Simulation summary

Compound; Symmetry; Method; Remark; Energy of mixing from RbCuTiN2 and RbCuTiP2 in the P-4m2 structure [meV/atom]
Rb₂Cu₂Ti₂PN₃; Fmm2; MACE-MPA-0 (machine-learned potential); doubtful: the cell and its end members may not have kept one structure; -7.491
Rb₂Cu₂Ti₂P₃N; Fmm2; MACE-MPA-0 (machine-learned potential); doubtful: the cell and its end members may not have kept one structure; -14.10